r²SCAN+rVV10//rev-vdW-DF2 run on elementary step cyclo[CH(O)CH2CHCHCHCH]* + O* -> cyclo[CCH2CH(O)CHCHCH]* + OH* on the Mo(110) surface (remark: the same calculation in rev-vdW-DF2 missed its lab check) finished: barrier height from the separately adsorbed reactants = 1.60 eV
r²SCAN+rVV10//rev-vdW-DF2 run on RuF2* + H* → RuF* + HF* on Al-terminated RuAl(100) (remark: the same calculation in rev-vdW-DF2 missed its lab check; only an estimate, as no saddle converged; the top lies below the separated reactants or products) finished: barrier height from the separately adsorbed reactants = 1.75 eV
optB88-vdW//rev-vdW-DF2 run on N2H4* + O* → NH2NH* + OH* over Ru(0001) at an O precoverage of 9.8 per nm², cell cross-section 1.02 nm^2 (remark: the same calculation in rev-vdW-DF2 missed its lab check on clean surfaces' barriers; the layer rearranges into a higher form than its reference, and a lower one may exist) finished: barrier height from the separately adsorbed reactants = 0.78 eV, Ea,rev (from separately adsorbed products) = 0.91 eV, ΔEa,app (covered − clean), with gas-phase reference states = 0.87 eV
RPBE//rev-vdW-DF2 run on CH2CC* + O* → CHCC* + OH* on Ir(211) finished: barrier height from the separately adsorbed reactants = 2.09 eV
rev-vdW-DF2 run on dehydrogenation of H2O2* to OOH* by adsorbed N,N'-dimethylacetamidinate to form the adsorbed amidine on Rh(111), HMe-amd: N,N'-dimethylacetamidine, Me-amd: N,N'-dimethylacetamidinate (remark: this method missed its lab check; further bonds break past the saddle; the top lies below the separated reactants or products) finished: barrier height from the separately adsorbed reactants = -0.02 eV
rev-vdW-DF2 run on the reaction Al(CH3CH(CH2)CH3)2* + Ti(N(CH3)2)2Cl2* → Al(CH3CH(CH2)CH3)2Cl* + Ti(N(CH3)2)2Cl* on Al-terminated γ-TiAl(110) (remark: this method missed its lab check) finished: barrier height from the separately adsorbed reactants = 0.56 eV
r²SCAN+rVV10//rev-vdW-DF2 run on reaction TiCpCl3* + H* → TiCl3* + CpH* on Si-terminated C54-TiSi2(111) (remark: the same calculation in rev-vdW-DF2 missed its lab check; the path may rise further; only an estimate, as no saddle converged) finished: barrier height from the separately adsorbed reactants = 2.19 eV
rev-vdW-DF2 run on H2_ads + Cl_ads -> HCl_ads + H_ads on IrAl(110) (mixed Al/Ir-terminated) (remark: this method missed its lab check; only an estimate, as no saddle converged) finished: barrier height from the separately adsorbed reactants = 1.36 eV
optB88-vdW//rev-vdW-DF2 run on WHCl4* + H* → WCl4* + H2* on W(110) (remark: the same calculation in rev-vdW-DF2 missed its lab check; only an estimate, as no saddle converged) finished: barrier height from the separately adsorbed reactants = 1.37 eV
rev-vdW-DF2 run on the reaction NH3* + O* → NH2* + OH* on Si-terminated MnP-type RhSi(011) (axes b < a < c) (remark: this method missed its lab check; a lower minimum lies just before the saddle; the top lies below the separated reactants or products) finished: barrier height from the separately adsorbed reactants = -0.58 eV